Simulation summary

Cd1 Te1, Nb at the Cd position (Nb_Cd), x_Nb = 25%
functional: r²SCAN
lattice constant a: 6.558 Å
mean distance from the doped site to its 4 nearest neighbours: 2.783 Å
change in volume per atom: 0.000 %

Ca2 Pd1 Rh1 Sn4 in Amm2, #38, Mn at the Rh position (Mn_Rh), 1 of 4 replaced
functional: GGA-PBEsol
lattice constant a: 7.458 Å
lattice constant b: 4.352 Å
lattice constant c: 10.96 Å
mean distance from the doped site to its 9 nearest neighbours: 2.908 Å
change in volume per atom: 0.315 %

S2 Se2 Sn1 Zr1 in P-1, #2
functional: r2SCAN+D3(BJ)
lattice constant a: 3.718 Å
lattice constant b: 6.504 Å
lattice constant c: 7.167 Å
density: 4.832 g/cm³
mean distance to the nearest neighbour: 2.618 Å
mean distance from Zr to its 6 nearest neighbours: 2.655 Å

2H delafossite AgAlO2, Fe at the Ag position (Fe_Ag), 1 of 8 replaced
functional: r²SCAN
lattice constant a: 2.876 Å
lattice constant c: 12.18 Å
mean distance from the doped site to its 2 nearest neighbours: 1.949 Å
change in volume per atom: -0.930 %